First-principles data

hexagonal lanthanum sesquioxide (P3̄m1, no. 164), hydrogen interstitial neighboring an oxygen vacancy, charge +1, on the O site with 6 La at 2.73 Å, atom: O with 4 La at 2.31 to 2.45 Å, 5.1 Å from the defect by PBEsol ΔSCF on r²SCAN geometries (remark: such values missed their lab check; the H fills the vacancy) -> O 1s core-level shift relative to the same site in the perfect crystal 0.19 eV, O 1s core-level shift with respect to the site-averaged pristine bulk value 0.32 eV
SiH2I2 adsorbed on bare GaAs(110), coverage 0.74 per nm², intact by r²SCAN+rVV10 (remark: at best metastable, as a reacted form is lower in r2SCAN+rVV10) -> shortest bond from adsorbate I to surface Ga 3.14 Å, largest Δd(I-Si) on adsorption 0.024 Å, largest Δd(Si-H) on adsorption -0.002 Å